crystal & system & functional & remark & result \\
\hline
Si(001)-(2×1)-H surface, one C atom located just below the surface reaction site & reaction H(g) + H* → H2(g) (abstraction by a radical) at a surface Si atom, 2.36 nm² supercell & ωB97M-V//r2SCAN+rVV10 with a CCSD(T) cluster correction & not checked against measurements & reactant adsorption energy (negative if bound) 0.03 eV; reaction energy after desorption of the gaseous product, relative to the separated reactants -0.95 eV; E(adsorbed products) − E(separated reactants), before desorption -1.01 eV; energy cost of desorbing the gaseous product from the surface 0.06 eV \\
clean TiO$_{2}$ anatase (101) & reaction HfCl4 → HfCl3* + Cl* (dissociative adsorption), 1.16 nm² supercell & HSE06-D3(BJ)//r2SCAN+rVV10 & not checked against measurements & reactant adsorption energy (negative if bound) -2.90 eV; energy of the product relative to the separated reactants -2.13 eV; energy of reaction from isolated reactants to product, at the best site identified -2.39 eV \\
β-Si3N4(0001) with 6.0 NH2 and 6.0 NH per nm² & reaction Hf-N-H* + SiH2Cl2 → Hf-N-SiH2Cl* + HCl (next cycle's ligand exchange; following N-H* + HfCl4 → N-HfCl3* + HCl and then N-HfCl3* + NH3 → N-HfCl2(NH2)* + HCl and then N-HfCl2(NH2)* + NH3 → N-HfCl(NH2)2* + HCl and then N-HfCl(NH2)2* + NH3 → N-Hf(NH2)3* + HCl; the grafted Hf is bonded to one N and two NH2 of the surface), 1.50 nm² cell & ωB97M-V//r2SCAN+rVV10 & not checked against measurements & reactant adsorption energy (negative if bound) -1.82 eV; E(separated products, best site found) − E(separated reactants) -0.45 eV \\
otherwise H-covered Si(001)-2×1 & reaction Ga(CH3)3(g) → Ga(CH3)2* + CH3* (dissociative adsorption) at the two atoms of one dimer (bare Ge and bare Ge), 2.36 nm² cell & HSE06-D3(BJ)//r2SCAN+rVV10 & not checked against measurements & reactant adsorption energy (negative if bound) -0.77 eV; energy of the product relative to the separated reactants -2.46 eV \\